Calculated properties

We ran r2SCAN on tetragonal Ga2GeSe (#122) (temperature: 300, doping: 20) and found that its complexity factor with 10²⁰ electrons per cm³ at 300 K is 5.8, its ratio of the best axis's peak power factor with electrons at 300 K to the worst axis's at that doping is 1.0, its complexity factor with 10²⁰ holes per cm³ at 300 K is 3.3 and its ratio of the best axis's peak power factor with holes at 300 K to the worst axis's at that doping is 1.1.
When hexagonal LuAl3C3 (#194) (temperature: 300, doping: 20) is calculated with r2SCAN, the complexity factor with 10²⁰ electrons per cm³ at 300 K is 4.3, the ratio of the best axis's peak power factor with electrons at 300 K to the worst axis's at that doping is 2.8, the complexity factor with 10²⁰ holes per cm³ at 300 K is 1.4 and the ratio of the best axis's peak power factor with holes at 300 K to the worst axis's at that doping is 6.2.
We ran r2SCAN on orthorhombic HfNiGe (#62) (temperature: 300, doping: 20) and found that its complexity factor with 10²⁰ electrons per cm³ at 300 K is 7.8, its complexity factor with 10²⁰ holes per cm³ at 300 K is 1.7 and its two-signed Seebeck coefficient at 300 K is 13 μV/K.
When tetragonal Zr2Ni2GaSb (#122) (temperature: 300, doping: 20) is calculated with r2SCAN, the complexity factor with 10²⁰ electrons per cm³ at 300 K is 4.5, the ratio of the best axis's peak power factor with electrons at 300 K to the worst axis's at that doping is 1.1, the complexity factor with 10²⁰ holes per cm³ at 300 K is 5.5 and the ratio of the best axis's peak power factor with holes at 300 K to the worst axis's at that doping is 3.1.